DFT results

We ran r²SCAN on monoclinic ordered Y3Sc0.5In0.5N4 (space group P2/m) and found that its minimum first-shell coordination distance d_min of Sc is 2.336 angstrom and its distance from scandium to the furthest atom in its first coordination sphere is 2.351 angstrom.